Simulation summary

Calculations on orthorhombic Zr$_2$Al$_3$ (space group Fdd2, orthorhombic) with HSE06 yield a calculated E$_{gap}$ of 0.00 eV.